Simulation summary

Q: What does r²SCAN+D4 give for (As4S6)(S8)3 (space group P1)?
A: The density ρ is 2.19 g/cm^3 and the decomposition energy ΔEd (compound minus competing phases) is 34 meV per atom.

Q: What does r2SCAN give for KNaBiS2 (space group P-1)?
A: The r2SCAN electronic dielectric constant is 4.91.

Q: What does r2SCAN give for Y3SiN4H (space group I4/mcm)?
A: The density ρ is 5.45 g/cm^3, the decomposition energy ΔEd (compound minus competing phases) is 42 meV per atom and the atomization energy per atom is 5.85 eV atom⁻¹.

Q: What does r2SCAN give for CaEr4Sb4Te (space group I4/mmm)?
A: The E_f is -1.4 eV atom⁻¹.

Task: estimate the r²SCAN+rVV10 result for TlGeTa2Te2 (space group P6_3/mmc).
Answer: net magnetic moment μ 0.0 Bohr magnetons per atom

Q: What does RPBE give for a (010)-oriented La2NiSi2 surface (space group Cmcm)?
A: The adsorption energy of intact N2 (RPBE) is -1.27 eV.

Q: What does r²SCAN+rVV10 give for Sc29S35 (space group R-3)?
A: The atomic volume is 19 Å³ per atom.

Q: What does r2SCAN give for Ag2MgO4 (space group I4_1/a)?
A: The E_f is -0.9 eV atom⁻¹.